Calculated properties

Compound; Space group; Method; Result
trigonal AlF6GaMg; #149; DFT (r2SCAN); "stiffness matrix element C11 100 GPa; stiffness matrix element C12 49.9 GPa; stiffness matrix element C13 26.5 GPa; stiffness matrix element C33 45.8 GPa; stiffness matrix element C44 10.4 GPa; stiffness matrix element C15 3.6 GPa"
C16H12Cl2HgN4O2; P-1; r2SCAN+rVV10; "stiffness matrix element C24 -1.6 GPa; stiffness matrix element C25 -2.2 GPa; stiffness matrix element C26 -1.8 GPa; stiffness matrix element C34 -3.2 GPa; stiffness matrix element C35 -7.7 GPa; stiffness matrix element C36 -1.3 GPa"
triclinic CrO14P4V; #1; r2SCAN+U; "stiffness matrix element C11 167 GPa; stiffness matrix element C12 55.5 GPa; stiffness matrix element C13 39.3 GPa; stiffness matrix element C22 130 GPa; stiffness matrix element C23 71.0 GPa; stiffness matrix element C33 113 GPa"
Ni2Rh3Ir2; P-1; DFT (r2SCAN); "stiffness matrix element C11 473 GPa; stiffness matrix element C12 160 GPa; stiffness matrix element C13 148 GPa; stiffness matrix element C22 458 GPa; stiffness matrix element C23 184 GPa; stiffness matrix element C33 490 GPa"
triclinic Co2O10P3; #2; r2SCAN+U; "stiffness matrix element C11 84.2 GPa; stiffness matrix element C12 26.6 GPa; stiffness matrix element C13 40.2 GPa; stiffness matrix element C22 73.1 GPa; stiffness matrix element C23 34.5 GPa; stiffness matrix element C33 82.0 GPa"
monoclinic Al2Ga4Zn5; #12; DFT (r2SCAN); "stiffness matrix element C11 91.2 GPa; stiffness matrix element C12 66.4 GPa; stiffness matrix element C13 48.2 GPa; stiffness matrix element C22 117 GPa; stiffness matrix element C23 50.8 GPa; stiffness matrix element C33 125 GPa"
monoclinic FeC2O4·2H2O; -; r2SCAN+U+rVV10; "stiffness matrix element C44 8.3 GPa; stiffness matrix element C55 9.9 GPa; stiffness matrix element C66 6.7 GPa; stiffness matrix element C15 0.4 GPa; stiffness matrix element C25 0.2 GPa; stiffness matrix element C35 4.3 GPa"
cubic CGeSc3; #221; DFT (r2SCAN); "stiffness matrix element C11 259 GPa; stiffness matrix element C12 37.7 GPa; stiffness matrix element C44 79.8 GPa"
monoclinic CrS4Te; #10; r2SCAN+rVV10; "stiffness matrix element C11 162 GPa; stiffness matrix element C12 32.5 GPa; stiffness matrix element C13 13.6 GPa; stiffness matrix element C22 142 GPa; stiffness matrix element C23 14.0 GPa; stiffness matrix element C33 29.4 GPa"
rhombohedral Al2B2BaO7; #155; DFT (r2SCAN); "stiffness matrix element C11 186 GPa; stiffness matrix element C12 57.1 GPa; stiffness matrix element C13 68.6 GPa; stiffness matrix element C33 118 GPa; stiffness matrix element C44 12.4 GPa; stiffness matrix element C14 6.6 GPa"
triclinic CH7F5N6O2S; #2; r2SCAN+rVV10; "stiffness matrix element C24 -1.5 GPa; stiffness matrix element C25 0.5 GPa; stiffness matrix element C26 3.0 GPa; stiffness matrix element C34 9.2 GPa; stiffness matrix element C35 2.4 GPa; stiffness matrix element C36 3.0 GPa"
hexagonal ScZn6Zr2; #191; DFT (r2SCAN); "stiffness matrix element C11 216 GPa; stiffness matrix element C12 51.8 GPa; stiffness matrix element C13 67.5 GPa; stiffness matrix element C33 147 GPa; stiffness matrix element C44 71.7 GPa"